{"formula": "Y2TiTaSi2", "sg": "P-4m2", "xc": "DFT (r2SCAN)", "mean Bader charge (Y) [e]": 1.53, "mean Bader charge (Ti) [e]": 1.07, "mean Bader charge (Ta) [e]": 0.05, "mean Bader charge (Si) [e]": -2.09}
{"formula": "Y6IO12", "sg": "R-3", "xc": "DFT (r2SCAN)", "mean Bader charge (Y) [e]": 2.24, "mean Bader charge (I) [e]": 2.95, "mean Bader charge (O) [e]": -1.37}
{"formula": "MoCrMnGa", "sg": "F-43m", "xc": "DFT (r2SCAN)", "mean Bader charge (Mo) [e]": -0.26, "mean Bader charge (Cr) [e]": 0.40, "mean Bader charge (Mn) [e]": 0.35, "mean Bader charge (Ga) [e]": -0.48}
{"formula": "Ca10Si6F", "sg": "I-42m", "xc": "DFT (r2SCAN)", "mean Bader charge (Ca) [e]": 1.34, "mean Bader charge (Si) [e]": -2.09, "mean Bader charge (F) [e]": -0.91}
{"formula": "La3Cu2In3", "sg": "P-62m", "xc": "DFT (r2SCAN)", "mean Bader charge (La) [e]": 1.30, "mean Bader charge (Cu) [e]": -0.91, "mean Bader charge (In) [e]": -0.69}
{"formula": "NpCm2N4", "sg": "Pbam", "xc": "DFT (r2SCAN)", "mean Bader charge (Np) [e]": 2.33, "mean Bader charge (Cm) [e]": 1.85, "mean Bader charge (N) [e]": -1.51}
{"formula": "Sc13Ni6In", "sg": "R-3m", "xc": "DFT (r2SCAN)", "mean Bader charge (Ni) [e]": -1.94, "mean Bader charge (In) [e]": -2.60}
{"formula": "scandium oxyfluoride (ScOF)", "sg": "P21/c", "xc": "DFT (r2SCAN)", "mean Bader charge (Sc) [e]": 2.14, "mean Bader charge (O) [e]": -1.32, "mean Bader charge (F) [e]": -0.82}
{"formula": "Sc6Co2Ru", "sg": "Immm", "xc": "DFT (r2SCAN)", "mean Bader charge (Sc) [e]": 1.17, "mean Bader charge (Co) [e]": -2.01, "mean Bader charge (Ru) [e]": -3.01}
{"formula": "C10H16O10Zn", "sg": "P-1", "xc": "r2SCAN+rVV10", "mean Bader charge (Zn) [e]": 1.44, "mean Bader charge (H) [e]": 0.35, "mean Bader charge (C) [e]": 0.54, "mean Bader charge (O) [e]": -1.25}
{"formula": "La2NiRhZn4", "sg": "Amm2", "xc": "DFT (r2SCAN)", "mean Bader charge (La) [e]": 1.36, "mean Bader charge (Ni) [e]": -0.71, "mean Bader charge (Rh) [e]": -1.09, "mean Bader charge (Zn) [e]": -0.23}
{"formula": "MgZr5Al3", "sg": "P63/mcm", "xc": "DFT (r2SCAN)", "mean Bader charge (Zr) [e]": 0.69, "mean Bader charge (Al) [e]": -1.54}
{"formula": "CsRb2CaBr5", "sg": "Immm", "xc": "r2SCAN+rVV10", "mean Bader charge (Cs) [e]": 0.88, "mean Bader charge (Rb) [e]": 0.85, "mean Bader charge (Ca) [e]": 1.54, "mean Bader charge (Br) [e]": -0.82}
{"formula": "Bi2CrSe4", "sg": "C2/m", "xc": "r2SCAN+rVV10", "mean Bader charge (Bi) [e]": 1.11, "mean Bader charge (Cr) [e]": 1.14, "mean Bader charge (Se) [e]": -0.84}
{"formula": "CdAl2Cl8", "sg": "Pc", "xc": "r2SCAN+rVV10", "mean Bader charge (Cd) [e]": 1.24, "mean Bader charge (Al) [e]": 2.46, "mean Bader charge (Cl) [e]": -0.77}
{"formula": "Ag2CuAuF6", "sg": "P-1", "xc": "DFT (r2SCAN)", "mean Bader charge (Ag) [e]": 0.79, "mean Bader charge (Cu) [e]": 1.41, "mean Bader charge (Au) [e]": 1.10, "mean Bader charge (F) [e]": -0.68}
{"formula": "TaVBr6", "sg": "P-31m", "xc": "r2SCAN+U+rVV10", "mean Bader charge (Ta) [e]": 1.98, "mean Bader charge (V) [e]": 1.34, "mean Bader charge (Br) [e]": -0.55}
{"formula": "La2Mn3CuGe4", "sg": "P-4m2", "xc": "DFT (r2SCAN)", "mean Bader charge (La) [e]": 1.50, "mean Bader charge (Mn) [e]": 0.46, "mean Bader charge (Cu) [e]": -0.20, "mean Bader charge (Ge) [e]": -1.05}
{"formula": "Y4Zn2InAl", "sg": "R-3m", "xc": "DFT (r2SCAN)", "mean Bader charge (Y) [e]": 1.43, "mean Bader charge (Zn) [e]": -1.16, "mean Bader charge (In) [e]": -1.71, "mean Bader charge (Al) [e]": -1.69}
{"formula": "ThFe2Al10", "sg": "Cmcm", "xc": "DFT (r2SCAN)", "mean Bader charge (Th) [e]": 1.37, "mean Bader charge (Fe) [e]": -2.96, "mean Bader charge (Al) [e]": 0.46}
{"formula": "C13H14BClN4O4", "sg": "P-1", "xc": "r2SCAN+rVV10", "mean Bader charge (C) [e]": 0.45, "mean Bader charge (H) [e]": 0.19, "mean Bader charge (B) [e]": 2.30, "mean Bader charge (O) [e]": -1.35, "mean Bader charge (N) [e]": -1.30, "mean Bader charge (Cl) [e]": -0.25}
{"formula": "CuHBS3O12", "sg": "P-1", "xc": "r2SCAN+U", "mean Bader charge (Cu) [e]": 1.42, "mean Bader charge (H) [e]": 0.69, "mean Bader charge (B) [e]": 2.46, "mean Bader charge (S) [e]": 4.09, "mean Bader charge (O) [e]": -1.40}
{"formula": "KCa2Cd2Sb3", "sg": "Pnma", "xc": "r2SCAN+rVV10", "mean Bader charge (K) [e]": 0.75, "mean Bader charge (Ca) [e]": 1.43, "mean Bader charge (Cd) [e]": 0.14, "mean Bader charge (Sb) [e]": -1.29}
{"formula": "Ca2Al3Sn", "sg": "R-3m", "xc": "DFT (r2SCAN)", "mean Bader charge (Ca) [e]": 1.29, "mean Bader charge (Al) [e]": -0.33, "mean Bader charge (Sn) [e]": -1.60}